Calculated properties

Within r²SCAN, Cu_W at the (211) twin boundary in C11b WSi₂ (one solute per 0.85 nm² of boundary area) (remark: not checked against measurements) is found to have an E_seg at the most stable segregation site, relative to a substitutional site in bulk WSi₂ (negative if bound) of -1.02 eV. Within r²SCAN, W substituting for Si at the tetragonal WSi₂(110)/N-terminated TiN(111) coincidence interface (substituting on the most compressed Si site, one antisite atom per 0.71 nm², matched at 4:9 surface cells, rotated by 0.2°, TiN strained by 1.2% and 0.4%) (remark: not checked against measurements; an idealized interface, with no sites tried inside the TiN) is found to have an impurity segregation energy with respect to a substitutional lattice site in bulk WSi₂ (negative if bound) of -2.98 eV.